Q: What does transition-state theory on optB88-vdW//r2SCAN+rVV10 give for the reaction OH* + HCOOH → O2CH* + H2O on SiOCH, modeled as methylated amorphous SiO2 with 2.8 Si-CH3 and 1.4 OH per nm² (in-plane cell area 1.45 nm², pressure of the gas 10 Pa) (remark: not checked against measurements; one patch of a glass that a learned potential made; the slab may have a lower form)?
A: The EA (Arrhenius) for volatile product desorption at 250 °C is 0.26 eV and the log10(k_des/s⁻¹) of the gaseous product at 250 °C is 12.3.

Task: estimate the transition-state theory on r2SCAN+rVV10 result for the reaction AlH3(NMe3) → AlH3* + NMe3 (AlH3(NMe3) = trihydrido(trimethylamine)aluminium) on a-Si3N4 slab terminated by NH2 (4.3 nm⁻²) and NH (4.3 nm⁻²) (in-plane cell area 1.16 nm², pressure of the gas 10 Pa) (remark: not checked against measurements; its edge-sharing tetrahedra may be unusually reactive; one patch of a glass that a learned potential made; the slab has a lower form).
Answer: EA (Arrhenius) for volatile product desorption at 250 °C 0.45 eV, log10 of the prefactor of desorption of the gaseous product in s⁻¹ at 250 °C 15.8 and log10(k_des/s⁻¹) of the gaseous product at 250 °C 11.4